* Br5 Cs2 Tl3 in No. 12, Zn-on-Tl substitution (Zn_Tl) (6-fold site), 1 in every 9 substituted: DFT-HSE06 calculated widest gap near the Fermi level 2.854 eV, calculated gap between filled and empty levels 0.798 eV, net spin moment of the cell 1 μB, largest spin moment on one atom 0.137 μB
* Cu2 Se2 Sr1 in No. 164, neutral Sr vacancy (V_Sr), 45 atoms/cell: DFT-r2SCAN calculated widest gap near the Fermi level 1.059 eV, calculated gap between filled and empty levels 0.000 eV